Calculated properties

With r²SCAN+U, we obtain for Fe23O25 (P-1) a volume per atom of 10.3 Å^3/atom. Calculations on Ti4Co4Si7 (I4/mmm) with DFT-r2SCAN yield a volume per atom of 12.6 Å^3/atom. Calculations on Rh4InAs3 (Pm) with DFT-r2SCAN yield a volume per atom of 16.3 Å^3/atom. Calculations on Lu2Co3Al (R-3m) with DFT-r2SCAN yield a volume per atom of 15.7 Å^3/atom.